First-principles data

triclinic C21H15NO3 (space group P-1, no. 2)
functional: r2SCAN+rVV10
C 2p electron count per atom (filled states): 2.7
occupied C 2p band center relative to the valence band maximum: -5.12 eV
H 1s electron count per atom (filled states): 0.7
occupied H 1s band center relative to the valence band maximum: -6.02 eV
O 2p electron count per atom (filled states): 4.4
occupied O 2p band center relative to the valence band maximum: -4.86 eV